First-principles data

crystal & case & method & remark & result \\
\hline
methylated a-SiO2 (SiOCH model) with 2.8 Si-CH3 and 1.4 OH per nm² & reaction O-[C4H12NSi]* + Ru(EtCp)(dmpd) → O-Ru(EtCp)* + [C4H12NSi]dmpd (Ru(EtCp)(dmpd) = (2,4-dimethylpentadienyl)(ethylcyclopentadienyl)ruthenium) at a full inhibitor layer of bis(dimethylamino)dimethylsilane (bound by SiMe2(NMe2)2 + H* → SiC4H12N* + C2H7N; 0.7 per nm²), 1.45 nm² periodic slab, gas held at 10 Pa & transition-state theory on HSE06-D3(BJ)//r2SCAN+rVV10 & not checked against measurements; a higher saddle may lie on the way; one patch of a glass that a learned potential made; the slab may have a lower form; with estimated vibrations & common logarithm of the net per-site reaction rate in s⁻¹ at 150 °C, competition from other reactions ignored -33.6; common logarithm of the net per-site reaction rate in s⁻¹ at 250 °C, competition from other reactions ignored -27.4; common logarithm of the net per-site reaction rate in s⁻¹ at 350 °C, competition from other reactions ignored -23.2 \\
a-Si3N4 surface bearing 4.3 NH2 groups and 4.3 NH groups per nm² & reaction [C2H3O2]* + Hf(NEtMe)4 → NEtMe* + [C2H3O2]Hf(NEtMe)3 (Hf(NEtMe)4 = tetrakis(ethylmethylamido)hafnium) at a full inhibitor layer of acetic acid (bound by AcOH + NH2* → C2H3O2* + NH3; 4.3 per nm²), 1.16 nm² periodic slab, gas held at 10 Pa & transition-state theory on r2SCAN+rVV10 & not checked against measurements; crowded by its periodic images; from a constrained structure, not a true saddle; its edge-sharing tetrahedra may be unusually reactive; one patch of a glass that a learned potential made; the slab has a lower form; with estimated vibrations & common logarithm of the net per-site reaction rate in s⁻¹ at 150 °C, competition from other reactions ignored -28.0; common logarithm of the net per-site reaction rate in s⁻¹ at 250 °C, competition from other reactions ignored -23.9; common logarithm of the net per-site reaction rate in s⁻¹ at 350 °C, competition from other reactions ignored -21.2 \\
bare Ru(0001) slab & reaction HfCp(OMe)3 → Hf(C5H5)(OMe)2* + OMe* (HfCp(OMe)3 = (cyclopentadienyl)trimethoxohafnium) at a full inhibitor layer of bis(dimethylamino)dimethylsilane (bound by SiMe2(NMe2)2 → SiC6H17N2* + ½ H2; 1.9 per nm²), 1.57 nm² periodic slab, gas held at 10 Pa & transition-state theory on optB88-vdW//r2SCAN+rVV10 & not checked against measurements; the inhibitors move aside, over an unknown barrier; the product can fall back, so it assumes a further step that takes 1 s; with estimated vibrations & common logarithm of the net per-site reaction rate in s⁻¹ at 150 °C, competition from other reactions ignored -29.0; common logarithm of the net per-site reaction rate in s⁻¹ at 250 °C, competition from other reactions ignored -27.2; common logarithm of the net per-site reaction rate in s⁻¹ at 350 °C, competition from other reactions ignored -26.0 \\
amorphous Al2O3 film surface with an areal OH density of 7.2/nm² & reaction [C2H3O2]* + Hf(NMe2)4 → NMe2* + [C2H3O2]Hf(NMe2)3* (Hf(NMe2)4 = tetrakis(dimethylamido)hafnium) at a full inhibitor layer of acetic acid (bound by AcOH + OH* → C2H3O2* + H2O; 5.4 per nm²), less one molecule per cell,, 1.11 nm² periodic slab, gas held at 10 Pa & transition-state theory on HSE06-D3(BJ)//r2SCAN+rVV10 & not checked against measurements; in the adsorbed product the ligand only bridges to the surface; one patch of a glass that a learned potential made; the product can fall back, so it assumes a further step that takes 1 s; the reference layer relaxed to a lower form; the slab has a lower form; with estimated vibrations & common logarithm of the net per-site reaction rate in s⁻¹ at 150 °C, competition from other reactions ignored -17.3; common logarithm of the net per-site reaction rate in s⁻¹ at 250 °C, competition from other reactions ignored -15.2; common logarithm of the net per-site reaction rate in s⁻¹ at 350 °C, competition from other reactions ignored -14.5 \\
bare W(110) slab & reaction Hf(NO3)4 → HfN4O12* (with its ring open) at a full inhibitor layer of bis(dimethylamino)dimethylsilane (bound by SiMe2(NMe2)2 → SiC4H12N* + C2H6N*; 1.3 per nm²), 1.48 nm² periodic slab, gas held at 10 Pa & transition-state theory on rev-vdW-DF2//r2SCAN+rVV10 & not checked against measurements; a product has no bond to the surface, and might desorb; other bonds change too; the adsorbed precursor is ionized, so this holds only at about one per cell; with estimated vibrations & common logarithm of the net per-site reaction rate in s⁻¹ at 150 °C, competition from other reactions ignored 4.1; common logarithm of the net per-site reaction rate in s⁻¹ at 250 °C, competition from other reactions ignored 4.0; common logarithm of the net per-site reaction rate in s⁻¹ at 350 °C, competition from other reactions ignored 4.0 \\
amorphous HfO2 with 6.7 F per nm² & reaction F* + RuO4 → RuO4F* (bound by one of its O in the place of that F), 1.19 nm² cell, gas at 10 Pa & transition-state theory on HSE06-D3(BJ)//r2SCAN+rVV10 & r2SCAN+rVV10 missed its lab check on sticking probabilities; one patch of a glass that a learned potential made; the product can fall back, so it assumes a further step that takes 1 s; the slab has a lower form & common logarithm of the net per-site reaction rate in s⁻¹ at 150 °C, competition from other reactions ignored -19.3; common logarithm of the net per-site reaction rate in s⁻¹ at 250 °C, competition from other reactions ignored -18.1; common logarithm of the net per-site reaction rate in s⁻¹ at 350 °C, competition from other reactions ignored -17.2; common logarithm of the net per-site reaction rate in s⁻¹ at 450 °C, competition from other reactions ignored -16.5 \\